Simulation summary

Calculations on the reaction Al(CH3)2(Cp)* → Al(CH3)(Cp)* + CH3* on Al-terminated Al3Ta(110) with rev-vdW-DF2 (remark: this method missed its lab check; only an estimate, as no saddle converged) yield an energy barrier for the surface reaction from the adsorbed initial state of 0.62 eV and an E_TS − E(gas-phase reactant) of -0.91 eV.
Calculations on the reaction P-O + NH3 → P-NH2 + H-O of one molecule with one P-O bond in Si32P4O74 supercell representing PSG with Si/P = 8 (single representative site, bond length 1.56 Å, bond angle 143° at the leaving O, nearest neighbors 4 O for the attacked P and 1 P and 1 Si for the leaving O) with transition-state theory on r2SCAN+rVV10 (remark: not checked against measurements; the glass is a bond-switching model; other bonds change too; may be several orders of magnitude too high; the highest of 2 saddles; the H passes by way of another atom; includes the molecule's move from another atom, where it may react more easily; a higher saddle may lie on the way; no tunnelling or back reaction) yield a log10 of the first-order rate constant in s⁻¹ at 25 °C for a molecule adjacent to the bond of -19.9.
With r2SCAN + transition-state theory with r2SCAN vibrations, we obtain for RuAl (No. 221) (Al excess of 0.2 at.%) (remark: this method missed its lab check on diffusion in compounds; uses lower magnetic states in which it wasn't relaxed; a lower path may exist) a diffusion activation energy Q of Al for net transport, not tracer diffusion, at 300 °C of 3.23 eV, a log10 D_Al (cm²/s) at 100 °C, net transport, not tracer of -48.8, a log10 D_Al (cm²/s) at 300 °C, net transport, not tracer of -33.6, a log10 D_Al (cm²/s) at 400 °C, net transport, not tracer of -29.4, a diffusion prefactor D_0 for net transport of aluminum, not tracer of 7e-06 cm²/s and a diffusion activation volume of Al, net mass transport rather than tracer of 1.05 atomic volumes.
Calculations on the gas-phase dissociative ionization e⁻ + YO → Y + O⁺ + 2 e⁻ with CCSD(T)//ωB97X-D3(BJ) (remark: not checked against measurements; an atom's spin-orbit lowering may be too small) yield a reaction threshold energy from thermochemistry at 0 K of 20.66 eV.
With ωB97M-V//ωB97X-D3(BJ), we obtain for the gas-phase dissociation GeHI2⁻ → GeI2⁻ + H (remark: not checked against measurements) a dissociation energy at 0 K of 2.84 eV.
With LAK, we obtain for NiHg4 (Im-3m) (r2SCAN structure) a Fermi velocity averaged over the Fermi surface of 7.23 ×10⁵ m/s.
With LC-ωPBE-D3(BJ)/SMD//B3LYP-D4, we obtain for the aqueous reaction with reactants HF and InCl2(SbH2)(H2O) and products InFCl2(H2O) and SbH3 (undissociated species, c = 1 mol/L, pure H2O as implicit solvent only) (remark: checked against only a few measurements; the continuum hydrates HF too weakly) a reaction Gibbs energy Δ_rG at 25 °C of 21.3 kJ mol⁻¹.
Calculations on a free-standing (010) film of 6 cation layers cut from antipolar orthorhombic (Pbca) Hf0.5Zr0.5O2 (indexed on a 10.0 × 5.2 × 5.1 Å cell, Hf and Zr in alternate planes, with 2 H2O taken up on each face per 51 Å² cell) with PBEsol on r2SCAN+rVV10 geometries (remark: the same calculation in r2SCAN+rVV10 missed its lab check) yield a surface energy γ (mean of both faces, relative to the crystal and free H2O at 0 K) of 0.4 J/m2 and a binding energy per adsorbed H2O relative to the pristine film (negative for favorable binding) of -2.088 eV.
Calculations on H interstitial in amorphous Ga-Zn-O (Ga:Zn = 1:2) with DD-PBE0 (remark: a learned potential made the glass; not checked against measurements; some of its traps are shallow in r2SCAN, and may ionise in a larger cell) yield a standard deviation over sites of the energy difference ΔE (hydroxyl adjacent to two trapped electrons minus hydride) at charge -1 of 0.28 eV.
With ωB97M-V//ωB97X-D3(BJ), we obtain for gaseous ZnCl(OtBu) (name: (tert-butoxo)chlorozinc) a Zn(4s) character of the attached electron's orbital at the anion's equilibrium geometry of 57 %, a Cl(3p) character of the attached electron's orbital at the anion's equilibrium geometry of 11 %, an O(2p) character of the attached electron's orbital at the anion's equilibrium geometry of 6 %, an excess-electron MO fraction outside the free atoms' occupied AO shells (optimized anion) of 21 % and an rms radius of the anion orbital holding the extra electron after geometry relaxation of 2.0 Å.
With B2GP-PLYP-D3(BJ)//ωB97X-D3(BJ), we obtain for the gas-phase dissociative ionization e⁻ + SiMe(vinyl) → Si(vinyl) + CH3⁺ + 2 e⁻ (remark: not checked against measurements) a reaction threshold energy from thermochemistry at 0 K of 12.88 eV.
Calculations on an O atom (bonded to 1 Ga and 2 Zn; to 1 In, 1 Ga and 2 Zn without the defect; 2.67 Å from the defect) at an O vacancy (charge +2; the missing O was bonded to 1 Ga and 2 Zn; nearest metals Zn at 2.3 Å, Ga at 2.3 Å, Ga at 3.0 Å, Zn at 3.2 Å and Ga at 3.8 Å) in low-density a-InGaZnO4 model with ρ = 5.53 g·cm⁻³ with r2SCAN (remark: not checked against measurements; a learned potential made the glass; includes a lasting rearrangement of the glass; without the cell's charged background, about 0.2 eV higher per unit of positive charge; with the core hole its sign may differ) yield an initial-state O 1s core-level shift (CLS) from the mean O binding energy in the defect-free film of -0.16 eV and an initial-state chemical shift of the O 1s XPS binding energy from the same atom's defect-free value of -0.14 eV.
With rev-vdW-DF2, we obtain for an ordered monolayer of the phosphonic acid C8H19O3P (R-PO(OH)2 → RPO3* + H2, R = octyl) on pristine Cu(100) (areal density 3.94 nm⁻², 1-molecule supercell) a number of tail bonds in the gauche conformation of 0 per cell, an average number of molecule–surface bonds of 4 per molecule and a mean O_ads–Cu_surf bond length of 1.96 Å.
With PBEsol at r2SCAN's lattice, we obtain for substitutional carbon on the oxygen site in beta-Ga2O3 (No. 12) (charge -2, at a 4-fold site of O, Cs symmetry, local vibrational mode: the only one, mainly a stretch of Ga-C) (remark: its lab check passed, but had no case like this) a wave number within the harmonic approximation of 900 cm-1.
Calculations on the reaction O-H* + HfI4 → O-HfI3* + HI at a full inhibitor layer of trimethoxy(propyl)silane (bound by Si(nPr)(OMe)3 + H* → SiC5H13O2* + CH4O; 2.5 per nm²), less one molecule per cell, on a-HfO2 with an OH site density of 6.7 sites/nm² (A = 1.19 nm² per cell) with r2SCAN+rVV10 (remark: not checked against measurements; one patch of a glass that a learned potential made) yield a ΔE, separated reactants → separated products of -0.77 eV.
With PBEsol on r2SCAN+rVV10 geometries, we obtain for a vacancy of O at the 180° domain wall on (100) in polar orthorhombic (Pca21) ZrO2 (with the tetragonal pattern kept and the polar layers in register, charge 0, defect at (0.25, 0.75, 0.25) of the non-polar parent's cell, 3-fold O site, one defect per 51 Å² of wall, wall moving with oxygen staying in its cation tetrahedron) (remark: not checked against measurements; depends on the cell's width) a clean-wall barrier for an equal wall area of 0.198 eV.